First-principles data

crystal  symmetry  system  method  volume [Å³/atom]
MnNbZr  Imma, No. 74  +0.8% uniaxial strain along [001]  DFT-PBE  17.3
SnTi3O8  C2/m, No. 12  +2.4% biaxial strain in the (001) plane  rigid-ion Morse (force field)  11.1
CrMo2Hf  P2/m, No. 10  -  DFT-PBE  16.1
NbTiS4  P3m1, No. 156  -  PBE+D3(BJ)  18.5